Calculated properties

Task: estimate the LAK on r2SCAN geometries result for an O atom (bonded to 3 In and 1 Ga; to 2 In and 1 Ga without the defect; 2.43 Å from the defect) at an O vacancy (charge +2; the missing O was bonded to 1 Ga and 3 Zn; nearest metals Ga at 1.8 Å, Zn at 2.0 Å, Zn at 2.3 Å, Zn at 2.5 Å and Ga at 2.9 Å) in amorphous In-Ga-Zn oxide (In:Ga:Zn = 1:1:4) (remark: such values missed their lab check; a learned potential made the glass).
Answer: nuclear quadrupole coupling constant C_Q of ¹⁷O -4.36 MHz

Q: What does r2SCAN molecular dynamics give for one impact of a neutral 35 eV Ar atom on Cl-modified Si(100) (10.2 Cl nm⁻² added to the bare p(2×2) buckled-dimer reconstruction) (along the normal, straight-in line passing 1.55 Å from Cl (z = −0.7 Å) and 1.81 Å from Cl (z = −1.9 Å), z from the top, slab at 0 K, depth convention positive below the host's highest atom) (remark: one trajectory, not a mean)?
A: The projectile nearest-neighbour distance after 33.6 fs is 1.85 Å, the projectile nearest-neighbour distance after 36.3 fs is 1.84 Å, the projectile nearest-neighbour distance after 79.3 fs is 2.48 Å, the projectile nearest-neighbour distance after 270.3 fs is 2.80 Å, the projectile nearest-neighbour distance after 495.3 fs is 3.00 Å and the projectile nearest-neighbour distance after 648.3 fs is 4.09 Å.

Q: What does CCSD(T)//ωB97X-D3(BJ) give for gaseous AlCl2(dmae) (name: dichloro(2-dimethylaminoethoxo)aluminium) (remark: not checked against measurements; the ion is at best metastable)?
A: The VDE of the anion is 1.50 eV.

Q: What does HSE06-D3(BJ)//r2SCAN+rVV10 with a CCSD(T) cluster correction give for the etch step (*GeH)(*Si)2Si(OH) + HBr(g) → (*GeH)(*Si)2SiBr + H2O(g) (HBr replacing OH) on dimer-reconstructed (100) face of Si0.5Ge0.5 with OH bound to each dimer's silicon atom and H to its germanium partner, alternating sides along the row (1.22 nm² surface cell, reaction at Si breaking its 1.66 Å bond, initial-state bond distances 1.66 Å (O), 2.35 Å (Si), 2.36 Å (Si) and 2.47 Å (Ge)) (remark: r2SCAN+rVV10 missed its lab check on barriers; one random arrangement of the alloy)?
A: The activation energy from the adsorbed state is 0.75 eV, the relative TS energy (separated reactants = 0) is 0.36 eV and the backward activation energy E_a,b (adsorbed products as reference) is 1.06 eV.

Task: estimate the harmonic transition-state theory on RPBE//rev-vdW-DF2 result for the reaction RhCl(CO)2* → RhCl(CO)* + CO* on Al/Rh-terminated RhAl(110) precovered with 5.9 Cl per nm² (1.01 nm² cell) (remark: an adsorbed state may be short-lived; may be too fast, as any rise to the separated fragments isn't counted).
Answer: log10 of the forward rate constant in s⁻¹ at 200 °C 5.1, log10 of the forward rate constant in s⁻¹ at 300 °C 6.3 and log10 of the forward rate constant in s⁻¹ at 400 °C 7.2

Task: estimate the r2SCAN meta-GGA result for a Ga atom (bonded to 4 O at 1.81 to 1.87 Å) in amorphous In-Ga-O with In:Ga = 1:2 (quenched structure 4, no defects) (remark: such values missed their lab check; a learned potential made the glass).
Answer: ⁷¹Ga quadrupolar coupling constant C_Q 18.6 MHz and asymmetry parameter of the nuclear quadrupole interaction 0.29

Task: estimate the r2SCAN+rVV10 result for the band of the Hf-Cl stretch of Cl bonded to Hf (mixed with the antisymmetric Hf-O stretch of OH bonded to two Hf; one mode per cell) at the reacting site after the step O-H* + HfCl4 → O-HfCl3* + HCl on a-HfO2 surface at a coverage of 6.7 OH/nm² (lateral cell size 1.2 nm²) (remark: not checked against measurements; one small patch, and a learned potential made the glass; the product may have lower forms; less sure, as it couples to atoms that were held).
Answer: per-cell infrared absorption intensity for light polarized normal to the surface 21 km/mol

Task: estimate the rev-vdW-DF2 result for the cyclo[C(CH2CH3)(SiI2)CHCHCHCH]* → cyclo[C(CH2CH3)(SiI)CHCHCHCH]* + I* step on NiSi(010) (mixed Ni/Si termination, axes b < a < c).
Answer: length of the breaking Si-I bond in the transition state 3.87 Å, magnitude of the TS imaginary frequency with the slab atoms held fixed 35 cm^-1, Bader charge on the adsorbate in the transition state (net) -1.31 e and zero-point energy contribution to the forward activation barrier -0.01 eV

Q: What does r2SCAN on r2SCAN+rVV10 geometries give for a surface Al atom (bonded to 3 O, and to O of the adsorbate; 0.2 Å above the adsorbate-free surface's top heavy atom; one of 3 alike) beside intact adsorbed dicobalt hexacarbonyl tert-butylacetylene on bare α-Al2O3(0001) (coverage 0.73 per nm²) (remark: a bond of the surface opens)?
A: The Bader effective charge of aluminum in the ground state is 2.47 e, the Bader charge on Al in the core-hole state, including the charge of the hole is 2.95 e and the difference between the highest and lowest initial-state Al 2p3/2 shifts of like atoms is 0.20 eV.

Task: estimate the HSE06 hybrid DFT result for a near-interface carbon interstitial in Al2O3/4H-SiC(0001) (2.8 Å into the amorphous Al2O3 from interface 1, the Si face, (0001), of 4H-SiC against Al2O3, bonded to 1 Al + 2 O at charge +2, bonded to 2 Al + 1 H + 1 O at charge -2) (remark: one site in one model; its rebonding leaves an atom further out short of a bond; the defect moves or rebonds away from this site; this method missed its lab check).
Answer: ε(0/-1) − E_VBM, 4H-SiC 1.87 eV, 0/-1 charge-transition level with respect to the 4H-SiC CBM, positive below it 1.27 eV, thermodynamic transition level ε(0/-1) relative to the valence band maximum of amorphous Al2O3 3.74 eV and trap level (0/-1) below E_C of a-Al2O3 1.69 eV

Task: estimate the rev-vdW-DF2 result for the reaction Ru(EtCp)2* → Ru(EtCp)* + (EtCp)* on Ru(0001) precovered with 7.5 CO per nm² (simulation cell of 1.59 nm² in the surface plane) (remark: DFT didn't follow the whole path).
Answer: length of the breaking Ru-C bond in the transition state 2.28 Å, magnitude of the TS imaginary frequency with the slab atoms held fixed 74 cm^-1, Bader charge on the adsorbate in the transition state (net) 0.41 e and zero-point energy contribution to the forward activation barrier -0.06 eV

Task: estimate the r2SCAN meta-GGA result for Mn diffusion along the coincidence interface of Ru(0001) with Ti-terminated TiN(111) (coincidence-site match of 16:13 surface cells, θ = 13.9°, TiN strain 0.3%, 0.3%) (remark: this method missed its lab check; an idealized interface).
Answer: segregation energy relative to the most stable site in bulk Ru (negative = favourable) -0.13 eV

Q: What does r2SCAN+rVV10 give for the band of the O-H stretch of weakly hydrogen-bonded OH bonded to Si (one mode per cell) at the reacting site after the step O-Mo(NMe2)3* → O-MoH(NMe2)2* + MeN=CH2 (earlier: Mo(NMe2)4 binds at O-H and loses NMe2 as HNMe2) on (101)-oriented alpha-cristobalite SiO2 with 4.9 Q3 Si-OH surface sites per nm² (lateral cell size 1.6 nm²) (remark: not checked against measurements; the product may have lower forms)?
A: The per-cell infrared absorption intensity for light polarized normal to the surface is 170 km/mol.

Task: estimate the r2SCAN+rVV10//rev-vdW-DF2 result for the reaction CoCp(CO)2* → Co(cyclo[CCHCHCHCH])(CO)2* + H* on Co/Si-terminated CoSi(100) precovered with 20.5 Co per nm² (simulation cell of 1.56 nm² in the surface plane) (remark: the same calculation in rev-vdW-DF2 missed its lab check on clean surfaces' barriers; the energy of spin polarization is rev-vdW-DF2's; a pose with a barely broken bond is lower; an adsorbate's ring lies on the surface, and has nearly left its metal; an adsorbed state may be short-lived; it may split as it lands; the slab's lower magnetic state isn't used).
Answer: reaction barrier measured from the adsorbed reactant 0.37 eV

Q: What does ωB97X-D3(BJ) give for the activated complex in the gas-phase protolytic reaction between SiBr3F and HF that yields SiBr2F2 and HBr (reaction path with 2S+1 = 1)?
A: The interatomic distance R(H-Br) of the incipient bond is 1.83 Å and the MBO of the forming H–Br bond is 0.35.

Q: What does RPBE give for Fe ad-cluster of 3 atoms on Ta(110) (putative global minimum, unreacted with the surface) (remark: the same calculation in r2SCAN+rVV10 missed its lab check)?
A: The average adatom–adatom binding energy per atom of the cluster, isolated-adatom reference (positive = attractive) is 0.09 eV, the detachment energy of one atom to an isolated adatom is 0.19 eV, the energy per atom relative to the bulk metal is 0.20 eV and the binding energy per atom relative to free atoms (positive = bound) is 4.07 eV.

Q: What does optB88-vdW//rev-vdW-DF2 give for the Langmuir–Hinshelwood step cyclo[CCHCH(O)CHCH](a) + O(a) → cyclo[CCCHCH(O)CH](a) + OH(a) over Rh(100) (remark: the same calculation in rev-vdW-DF2 missed its lab check)?
A: The activation energy E_a (reference: reactants adsorbed separately) is 1.22 eV.

Q: What does HSE06 hybrid DFT give for interstitial C diffusion in zincblende InP (path: the lowest for long-range travel, charge 0) (remark: a change of spin could lower the barrier; the same calculation in r2SCAN missed its lab check)?
A: The migration volume (positive if pressure raises the barrier) is -1.5 Å^3, the strain derivative of the migration barrier for biaxial strain in the (001) plane (tensile positive), minimum over orientations is -35 meV/%, the dE_m/dε for in-plane biaxial strain, (001) plane (ε > 0 in tension, max. over orientations) is 89 meV/%, the (∂E_m/∂ε)_min over orientations, uniaxial stress along [110], tension positive is -47 meV/% and the maximum strain derivative of the migration barrier over orientations, uniaxial stress along [110] (tensile strain positive) is 50 meV/%.

Q: What does LAK on r2SCAN geometries give for a Zn atom (bonded to 4 O; 3.24 Å from the defect) at an O vacancy holding one H (charge +1; as H on metal; the missing O was bonded to 2 In and 2 Zn; nearest metals Zn at 2.0 Å, Zn at 2.0 Å, In at 2.2 Å, In at 2.9 Å and Zn at 3.2 Å) in amorphous In-Zn-O with In:Zn = 1:5 (remark: such values missed their lab check; a learned potential made the glass)?
A: The electric quadrupole interaction constant C_Q(⁶⁷Zn) is 19.0 MHz.

Task: estimate the PBEsol on HSE06 geometries result for Mg on Hf's site next to Ti on Hf's site in HfZrO4 (Pc) (polar orthorhombic phase, Hf and Zr in alternate (001) planes, charge -1, spin 1/2, about C1 symmetry) (remark: this charge is never the stable one).
Answer: sum of Hf atomic spin populations -0.01 electrons, sum of Mg atomic spin populations 0.00 electrons, sum of O atomic spin populations 1.03 electrons, sum of Ti atomic spin populations 0.00 electrons and sum of Zr atomic spin populations -0.02 electrons

Q: What does RPBE on r2SCAN geometries give for the recoil ejection of WF2 from the surface of initially clean W(110) with 7.1 F atoms added per nm² (kick along the outward normal to the group WF2 as a whole with ligands that it shared with its neighbours, which has 10 W-W and 3 F-W bonds to the surface and whose W lies 1.55 Å below the highest atom, 0.85 nm² cell at 0 K) (remark: the same calculation in r2SCAN missed its lab check on differences between elements' cohesive energies)?
A: The energy cost of removing a neutral WF2 group with both fragment and surface held rigid is 10.75 eV.

Task: estimate the HSE06-D3(BJ)//r2SCAN+rVV10 result for the etch step CH3Cl(g) → CH3 (on 1 Ge) + Cl (on 1 Ge) (CH3Cl breaking its C-Cl bond) on bare Ge(111), with adatoms and rest atoms (2×2) (1.66 nm² cell) (remark: not checked against measurements).
Answer: activation energy from the adsorbed state 0.83 eV, relative TS energy (separated reactants = 0) 0.42 eV, activation energy of the reverse reaction 2.54 eV and ΔE‡_overall (maximum of E_j − E_i with state j after state i) 0.83 eV

Q: What does HSE06 hybrid DFT give for interstitial O atom in the vicinity of the a-HfO2/a-Al2O3 interface (0.9 Å into the amorphous HfO2 from interface 1, bonded to 1 Hf + 1 O at charge +2, bonded to 2 Al + 1 Hf at charge -2) (remark: one site in one model; includes a wider rearrangement of the stack; not converged with the cell's size; its depth differs with its charge; this method missed its lab check)?
A: The effective Hubbard correlation energy U of the defect at charge 0 is 0.40 eV and the effective Hubbard correlation energy U of the defect at charge -1 is -0.80 eV.

Q: What does r2SCAN+rVV10 give for a (001)-oriented SrRuO3/P4mm-PbTiO3/SrRuO3 heterostructure with RuO2-terminated electrodes under short-circuit boundary conditions (t = 17 cation planes, PbO termination, cubic SrRuO3 perovskite electrodes at the film's in-plane lattice constant, abrupt monodomain slab, complete La substitution of the film's top terminal cation plane, P away from the top, planes counted from the top) (remark: not checked against measurements)?
A: The local cation–anion polar displacement normal to the interface at cation plane 7 is 0.38 Å, the local cation–anion polar displacement normal to the interface at cation plane 8 is 0.29 Å, the local cation–anion polar displacement normal to the interface at cation plane 9 is 0.38 Å, the local cation–anion polar displacement normal to the interface at cation plane 10 is 0.29 Å, the local cation–anion polar displacement normal to the interface at cation plane 11 is 0.38 Å and the local cation–anion polar displacement normal to the interface at cation plane 12 is 0.29 Å.